DFT results

Crystal, Space group, Functional, Result
orthorhombic Al2Y3La3C2, "Fmmm, No. 69", r2SCAN, formation energy per atom -0.41 eV per atom
TiNb2WN4, P3m1, HSE06, D(E) averaged from about 0.2 eV below to about 0.2 eV above EF 0.194 states/eV per atom
tetragonal AuNi2Si, "P4/mmm, No. 123", r2SCAN, theoretical bandgap 0.00 eV
orthorhombic Ga2GeO5, "Cmcm, No. 63", MACE-MPA-0 (machine-learned potential), formation energy per atom -1.89 eV per atom